formula, system, functional, remark, min. B-H bond distance [Å], longest B–H bond length [Å], d(B–B) [Å], vertical distance above the highest heavy atom of the adsorbate-free surface [Å]
pristine aluminum (111) substrate, "B atom (in B2H5; bonded to 4 H and B) of the adsorbed product of the step B2H6 → H* + B2H5* (B2H6 dissociates at its B-H bond), at a coverage of 0.91/nm²", r²SCAN+rVV10, the product may have lower forms, 1.19, 1.32, 1.76, 3.6